DFT results

DFT-r2SCAN run on (0001) Pd3W surface (space group P63/mmc) finished: work function = 5.04 eV
DD-r²SCANH with spin-orbit coupling run on Zr2LiN3 (space group C2/m) finished: calculated energy band gap = 1.55 eV
G₀W₀@r²SCAN, with spin-orbit coupling where it matters, at 300 K run on ZnBeSe2 (space group Pmn21), start: r²SCAN, carriers: holes finished: p-type DOS effective mass md* at the G₀W₀ level = 0.72 m₀
DFT-r2SCAN run on Ti3B8O6N8 (space group P3) finished: volume = 10.5 Å³ per atom